ωB97X-D3(BJ) predicts that the gas-phase protolysis MnCp2 + CH3C(O)OH → Mn(CH3C(O)O)Cp + CpH has a H-O distance (reacting bond in the second reactant) of 0.97 Å and a H-O Mayer bond order (reacting bond in the second reactant) of 0.95.